Q: What does r2SCAN+rVV10 give for the (100) face of ordered In₀.₂₅Ga₀.₂₅Al₀.₅P (I4̄2m, No. 121) (11.1 Å film)?
A: The calculated direct band gap is 1.570 eV.